{"compound": "KInO₂", "space_group": "Pna2₁", "method": "LDA", "electron effective mass m* [mₑ]": 0.35}
{"compound": "Ca₃PBr₃", "space_group": "Pm3̄m", "method": "r²SCAN", "electron effective mass m* [mₑ]": 0.43}
{"compound": "KNO₂", "space_group": "Amm2", "method": "HSEsol", "electron effective mass m* [mₑ]": 2.64}
{"compound": "Ba₂BO₃Cl", "space_group": "P3̄m1", "method": "r²SCAN", "electron effective mass m* [mₑ]": 0.59}
{"compound": "HfSn₂GeO₈", "space_group": "Cmm2", "method": "PBEsol", "electron effective mass m* [mₑ]": 0.27}
{"compound": "Sc₂AlN₃", "space_group": "P2/m", "method": "r²SCAN", "electron effective mass m* [mₑ]": 0.28}
{"compound": "CSbO₃", "space_group": "R3̄m", "method": "LDA", "electron effective mass m* [mₑ]": 0.36}
{"compound": "H₂GaBr₅", "space_group": "P1", "method": "optB88-vdW", "electron effective mass m* [mₑ]": 0.74}